Computed values

compound, space group, method, remark, mixing energy relative to Ag4Sb4Se7S and Na4Sb4Se7S in the R3m structure [meV/atom]
AgNa3SSb4Se7, Cm, r2SCAN+D3(BJ), doubtful: it includes the strain energy of another functional's geometry, 4.621